formula  case  functional  remark  result
V_O + H near the interface of a-HfO2 on a-InGaZn4O7  z = 1.8 Å into amorphous HfO2, with z = 0 at interface 1  TASK  one site in one model; one charge is only metastable; the passivant doesn't stay bonded at the defect; the defect moves or rebonds away from this site; includes a wider rearrangement of the stack; the same calculation in HSE06 missed its lab check  ε(+3/+2) − E_VBM, a-InGaZn4O7 4.60 eV
interstitial O near the interface of amorphous Al2O3 on amorphous InGaZn4O7  6.4 Å into the amorphous InGaZn4O7 from interface 2, bonded to 3 In at charge 0, bonded to 3 In at charge -2  r2SCAN  one site in one model; the glass itself may hold the carrier; includes a wider rearrangement of the stack; the defect moves or rebonds away from this site; not converged with the cell's size; its depth differs with its charge; the same calculation in HSE06 missed its lab check  ε(0/-2) − E_VBM, a-InGaZn4O7 0.90 eV